Simulation summary

Formula, Space group, Case, lab value, Method, Remark, Result
Cl2CuGaI2, "P1, No. 1", "Se_Cl center (site 1 of 2), substituted fraction x = 1/12", -, GW (G0W0@r2SCAN), -, theoretical max. energy gap near EF 2.027 eV; theoretical HOMO-LUMO gap 1.625 eV
MgZn2CrN4, Pmn21, "Ga substituting for Zn, 1 in 8", -, HSE06, doubtful, theoretical max. energy gap near EF 1.270 eV
O5Ta2, "Cmmm, No. 65", "Se_O center (site 3 of 3), substituted fraction x = 1/30", O5Ta2 (phase not stated): band gap = 4.0 eV (n-type), r2SCAN, -, theoretical max. energy gap near EF 1.850 eV; theoretical HOMO-LUMO gap 1.850 eV
C2SiTi, "P-4m2, No. 115", "V_Si^{0} center, supercell size: 32 atoms", -, DD-r2SCANH, "doubtful: the moment doesn't fit the electron count, so bands are partly filled on this k-mesh", theoretical max. energy gap near EF 0.438 eV; theoretical HOMO-LUMO gap 0.000 eV; net spin magnetization integrated over the cell 2.75 Bohr magnetons; highest spin magnetic moment among all atomic sites 0.267 Bohr magnetons